Compound	Space group	Case	Theory	Average outward displacement of the defect's nearest neighbors [Å]	Largest atomic shift in the host crystal [Å]
rhombohedral TiCrC<sub>2</sub>	R-3m	neutral titanium on the chromium site, 28-atom host supercell	r2SCAN	0.040	0.045